Task: estimate the GW (G₀W₀@LDA) result for cubic lithium antimonide.
Answer: computed band gap 1.4 eV
Experiment gives it a band gap of 1.25 eV (β).